* CrGeO3 in P21/c, no. 14: r2SCAN+U formation energy -1.71 eV per atom
* CaY2Te4 in R-3m: r2SCAN+rVV10 volume 34.2 Å³ per atom
* CoH in Fm-3m, no. 225, double counting: fixed, kelvin: 600: PBEsol+DMFT at 600 K with a fixed double counting magnetic ions' share of the states at the poorer edge of the gap by DMFT, taken as 0 if there is no gap or a wide band sets it 0.0 %, mean lasting moment of the Co atoms by DMFT 1.3 μB
* Cl2O3 in P21, no. 4: r2SCAN+D4 formation energy 0.13 eV per atom
* FeNi2Pt in P4/mmm: r2SCAN with spin-orbit coupling in second variation orbital moment of the most magnetic atom in r2SCAN 0.064 μB
* CrTe2 in R-3m: DFT-r2SCAN density 6.18 g/cm³, energy above competing phases 36 meV/atom, cohesive energy 3.02 eV/atom, states at Fermi level 0.46 per eV per atom
* MnGaI in P-3m1, no. 164: r2SCAN+rVV10 (remark: the magnetic order is undecided) largest atomic moment 4.25 μB, magnetisation 0.00 T, size of the spin polarisation at Fermi level 0.0 %, lead of parallel spins over the best other order 0.0 meV per magnetic atom
* Sr4CrOsTc2O12 in P4/m, no. 83, transition: Curie: r2SCAN linear response Curie-Weiss temperature by linear response -869 K, magnon bandwidth by linear response 239 meV